Computed values

compound  system  theory  local magnetic moment in the atomic spheres of the Cl at 10.26 fs [μB]  local magnetic moment in the atomic spheres of the Cl at 23.04 fs [μB]  local magnetic moment in the atomic spheres of the Cl at 39.39 fs [μB]  local magnetic moment in the atomic spheres of the Cl at 57.44 fs [μB]  local magnetic moment in the atomic spheres of the Cl at 85.27 fs [μB]
Cl-terminated Si(111) (one Cl per surface Si atom)  recoil ejection of Cl from the surface, kick along the outward normal to the Cl atom, which has 1 Cl-Si bond to the surface and is outermost, 1.15 nm² cell at 0 K, one trajectory after a recoil of 4.977 eV  r²SCAN molecular dynamics  0.00  0.00  0.00  0.40  0.46